First-principles data

Ta2Mo2CN (P-3m1) | HSE06 hybrid DFT (remark: without LO-TO splitting) | maximum zone-center phonon frequency (no LO-TO splitting): 698 1/cm
tantalum disilicide (Cmcm) | DFT (PBEsol) (remark: without LO-TO splitting) | maximum zone-center phonon frequency (no LO-TO splitting): 441 1/cm
Ti4W3Al (Pmmm) | DFT (PBEsol) (remark: without LO-TO splitting) | maximum zone-center phonon frequency (no LO-TO splitting): 345 1/cm
ordered ZnS0.25Se0.5Te0.25 (Pmm2), applied [100]–[010] shear of +1.2% | r2SCAN meta-GGA (remark: without LO-TO splitting) | maximum zone-center phonon frequency (no LO-TO splitting): 288 1/cm
NaHf2N3 (P-3m1), (0001) in-plane biaxial strain of +1% | DFT (PBEsol) (remark: without LO-TO splitting) | maximum zone-center phonon frequency (no LO-TO splitting): 623 1/cm
Nb3Se2Te4 (P3m1), at 4 GPa | r²SCAN+rVV10 (remark: without LO-TO splitting) | maximum zone-center phonon frequency (no LO-TO splitting): 296 1/cm
La3Bi6SbAs2 (C2/m), (010) in-plane biaxial strain of -0.5% | r2SCAN meta-GGA (remark: without LO-TO splitting) | maximum zone-center phonon frequency (no LO-TO splitting): 130 1/cm
Cr2Co (Fd-3m), (111) in-plane biaxial strain of -0.5% | r2SCAN meta-GGA (remark: without LO-TO splitting) | maximum zone-center phonon frequency (no LO-TO splitting): 314 1/cm
L21 ScCu2In, (001) in-plane biaxial strain of +2% | r2SCAN meta-GGA (remark: without LO-TO splitting) | maximum zone-center phonon frequency (no LO-TO splitting): 240 1/cm
TaAlPt4 (F-43m) | DFT (PBEsol) (remark: without LO-TO splitting) | maximum zone-center phonon frequency (no LO-TO splitting): 308 1/cm
RuRhCdSn (F-43m) | DFT (PBEsol) (remark: without LO-TO splitting) | maximum zone-center phonon frequency (no LO-TO splitting): 197 1/cm
ordered Mg0.25Cd0.5Zn0.25Se (P-42m) | DFT (PBEsol) (remark: without LO-TO splitting) | maximum zone-center phonon frequency (no LO-TO splitting): 282 1/cm
VRh (P2/m), (001) in-plane biaxial strain of +1% | PET-OMat-S (machine-learned potential) (remark: without LO-TO splitting) | maximum zone-center phonon frequency (no LO-TO splitting): 280 1/cm
As2Te5 (Fdd2) | DFT-LDA (remark: without LO-TO splitting) | maximum zone-center phonon frequency (no LO-TO splitting): 213 1/cm
Be3HgTe4 (P-43m) | r2SCAN meta-GGA (remark: without LO-TO splitting) | maximum zone-center phonon frequency (no LO-TO splitting): 466 1/cm
InAl2S3 (C2/m) | PET-OMat-S+D3(BJ) (machine-learned potential) (remark: without LO-TO splitting) | maximum zone-center phonon frequency (no LO-TO splitting): 473 1/cm
V3Mo5 (P4/mmm) | PET-OMat-S (machine-learned potential) (remark: without LO-TO splitting) | maximum zone-center phonon frequency (no LO-TO splitting): 294 1/cm
Ba2AuAs (Fm-3m) | PBEsol+D3(BJ) (remark: without LO-TO splitting) | maximum zone-center phonon frequency (no LO-TO splitting): 119 1/cm
MoAgZn2 (P4/mmm) | PET-OMat-S (machine-learned potential) (remark: without LO-TO splitting) | maximum zone-center phonon frequency (no LO-TO splitting): 221 1/cm
CaZrIr2 (P4/mmm), (001) in-plane biaxial strain of -4.5% | HSE06 hybrid DFT (remark: without LO-TO splitting) | maximum zone-center phonon frequency (no LO-TO splitting): 259 1/cm
Zr3GeO8 (C2/m) | DFT (PBEsol) (remark: without LO-TO splitting) | maximum zone-center phonon frequency (no LO-TO splitting): 773 1/cm
MgFeNi2C (P4/mmm), -1.5% uniaxial strain along [100] | r2SCAN meta-GGA (remark: doubtful; without LO-TO splitting) | maximum zone-center phonon frequency (no LO-TO splitting): 636 1/cm
Sn2GeSi9 (P3m1) | r2SCAN meta-GGA (remark: without LO-TO splitting) | maximum zone-center phonon frequency (no LO-TO splitting): 480 1/cm
Ti2ZrS4Se2 (P3m1), (0001) in-plane biaxial strain of -1% | rVV10 (remark: without LO-TO splitting) | maximum zone-center phonon frequency (no LO-TO splitting): 346 1/cm